[r²SCAN+rVV10] clean (111) facet of Cu, H2O adsorbed on a full inhibitor layer of thiophene (bound by thiophene → C4H3S* + ½ H2; 4.7 per nm²), 1.48 nm² surface unit cell (remark: includes a rearrangement of the surface; the reference surface relaxed to a lower form): shortest adsorbate–surface H–C distance (H of the adsorbate, C of the surface) = 2.32 Å, net Bader charge on the adsorbed molecule = -0.04 e
[r²SCAN+rVV10] clean (110) facet of W, reaction [C4H9S]* + MoCl5 → Cl* + [C4H9S]MoCl4 at a full inhibitor layer of butanethiol (bound by BuSH → C4H9S* + ½ H2; 6.1 per nm²), 1.48 nm² surface unit cell: reacting Mo–S bond distance at the saddle point = 3.07 Å, reacting Mo–Cl bond distance at the saddle point = 3.53 Å, reacting Cl–W bond distance at the saddle point = 2.39 Å
[transition-state theory on optB88-vdW//r²SCAN+rVV10] OH-terminated disordered RuO2 layer on Ru(0001) at 3.8 OH/nm², modelling native ruthenium oxide, reaction Ru(tmm)(CO)3 → Ru(tmm)(CO)2* + CO (Ru(tmm)(CO)3 = tricarbonyl(trimethylenemethane)ruthenium) at a full inhibitor layer of 3-hexyne (bound by hexyne → C6H10*; 0.6 per nm²), lateral cell area 1.57 nm², under 10 Pa of gas (remark: not checked against measurements; a spectator ligand has slipped on or left its metal; from a constrained structure, not a true saddle; its electronic state is in doubt; one patch of a glass that a learned potential made; the true top may be higher; with estimated vibrations): log10 of the net rate per site in s⁻¹ at 150 °C, ignoring competing reactions = -5.9, log10 of the net rate per site in s⁻¹ at 250 °C, ignoring competing reactions = -4.9, log10 of the net rate per site in s⁻¹ at 350 °C, ignoring competing reactions = -4.2
[HSE06-D3(BJ)//r²SCAN+rVV10] methyl-functionalized amorphous SiO2 (model of SiOCH) with 2.8 Si-CH3/nm² and 1.4 OH/nm², bis(acetylacetonato)dicarbonylruthenium adsorbed on a full inhibitor layer of acetic acid (bound by AcOH + OH* → C2H3O2* + H2O; 0.7 per nm²), 1.45 nm² surface unit cell (remark: not checked against measurements; crowded by its periodic images; one patch of a glass that a learned potential made; the slab may have a lower form): E_ads of the molecule (negative = bound) = -1.07 eV